Simulation summary

At the WC level, InZnLaSr (F-43m) (on the lattice of CaLaZnIn) shows a density of states within about 0.2 eV of the Fermi level of 0.752 states/eV per atom and a mean Fermi velocity of 2.936 10⁵ m/s.

According to hybrid DFT (HSE06), CuWTi (P4/nmm) (+1.2% biaxial strain in the (110) plane) has a density of states within about 0.2 eV of the Fermi level of 0.396 states/eV per atom.

According to mBEEF, Ta2Se3 (P21/m) (+1.2% biaxial strain in the (100) plane) has a density of states within about 0.2 eV of the Fermi level of 0.430 states/eV per atom.

At the r2SCAN+SOC level, Hf2CS MAX phase shows a density of states within about 0.2 eV of the Fermi level of 0.176 states/eV per atom.

According to HSEsol+SOC, W (Pm-3n) has a density of states within about 0.2 eV of the Fermi level of 0.261 states/eV per atom.

According to HISS, TiTa7 (P4/mmm) has a density of states within about 0.2 eV of the Fermi level of 1.121 states/eV per atom.

At the DFT (PBEsol) level, NiW (P4/mmm) (on the lattice of WIr) shows a density of states within about 0.2 eV of the Fermi level of 1.055 states/eV per atom, a mean Fermi velocity of 3.621 10⁵ m/s and a largest spin moment on one atom of 0.000 μB.

According to DFT (r2SCAN), ZnPd6Mo (P4/mmm) has a density of states within about 0.2 eV of the Fermi level of 0.488 states/eV per atom.

According to BEEF-vdW, AlB2-type TaB2 (P6/mmm) has a density of states within about 0.2 eV of the Fermi level of 0.360 states/eV per atom and a mean Fermi velocity of 8.385 10⁵ m/s.

At the vdW-DF-cx level, CuIrMg4 (I422) (at 2.5 GPa) shows a density of states within about 0.2 eV of the Fermi level of 0.223 states/eV per atom.

According to r2SCAN+D3(BJ), NbBS (R-3m) (on the lattice of NbBSe) has a density of states within about 0.2 eV of the Fermi level of 0.177 states/eV per atom.

At the r2SCAN+rVV10 level, NiGe2 (Pnnm) (on the lattice of PtGe2) shows a density of states within about 0.2 eV of the Fermi level of 0.467 states/eV per atom.